Computed values

| Compound | Method | Remark | Result |
|---|---|---|---|
| TiGe₂ deposited on InAlP₂(001) | DFT-r2SCAN | - | interfacial energy 0.73 J m⁻² |
| ErS deposited on Si(110) | r2SCAN with HSE06 band edges | this method failed its lab check; 4f levels left out | n-type Schottky barrier 0.80 eV; p-type Schottky barrier 0.32 eV |
| Ca₂In deposited on 6H-SiC(0001̄) | r2SCAN with HSE06 band edges | this method failed its lab check | n-type Schottky barrier 2.40 eV; p-type Schottky barrier 0.51 eV |
| cubic PdCu₃(110)/cubic BN(110) contact | r2SCAN+rVV10 with HSE06 band edges | this method failed a lab check: a barrier's change between two metals on one substrate | n-type Schottky barrier 2.90 eV; p-type Schottky barrier 2.89 eV |